First-principles data

formula	space group	system	theory	remark	Ir–C stretching force constant for the 3 nearest C neighbors [eV/Å²]	bond-stretching force constant k between Ir and its 4th closest C atom [eV/Å²]
4H-SiC	P63mc	Ir on Si's site, 4H polytype, hexagonal (h) Si site, charge +1	PBEsol	from a small supercell, whose images affect the defect strongly; the force constants are rough	12.6	12.3